{"formula": "Sc2ZrCo", "sg": "#62", "xc": "PBEsol", "net magnetization [μB per atom]": 0.00}
{"formula": "TiP-type HfP", "sg": "P63/mmc", "xc": "r²SCAN", "net magnetization [μB per atom]": 0.00}
{"formula": "Er2CuS", "sg": "#63", "xc": "r²SCAN", "remark": "4f moments left out", "net magnetization [μB per atom]": 0.00}
{"formula": "HfF4", "sg": "P42/m", "xc": "r²SCAN", "net magnetization [μB per atom]": 0.00}
{"formula": "RbLa2Ag3Te8", "sg": "P4mm", "xc": "r²SCAN+rVV10", "net magnetization [μB per atom]": 0.00}
{"formula": "Cs2Rb2O", "sg": "#55", "xc": "rev-vdW-DF2", "net magnetization [μB per atom]": 0.00}
{"formula": "ScTcGe", "sg": "#189", "xc": "r²SCAN", "net magnetization [μB per atom]": 0.00}
{"formula": "FeIn(BO3)2", "sg": "#148", "xc": "r²SCAN+U", "net magnetization [μB per atom]": 0.00}
{"formula": "La6P5", "sg": "C2/m", "xc": "r²SCAN", "net magnetization [μB per atom]": 0.10}
{"formula": "MgMnTiS4", "sg": "#74", "xc": "r²SCAN", "remark": "the magnetic order is undecided", "net magnetization [μB per atom]": 0.71}
{"formula": "chalcopyrite MgSnAs2", "xc": "HSE06", "net magnetization [μB per atom]": 0.00}
{"formula": "CuAuS", "sg": "Pbcm", "xc": "r²SCAN", "net magnetization [μB per atom]": 0.00}
{"formula": "Mg2GeSiN4", "sg": "I-4", "xc": "r²SCAN", "net magnetization [μB per atom]": 0.00}
{"formula": "Ag2Mg2F7", "sg": "#227", "xc": "r²SCAN", "net magnetization [μB per atom]": 0.09}
{"formula": "Mg2Fe3Al", "sg": "#166", "xc": "r²SCAN", "net magnetization [μB per atom]": 0.00}
{"formula": "GaSCl", "sg": "#29", "xc": "r²SCAN+rVV10", "net magnetization [μB per atom]": 0.00}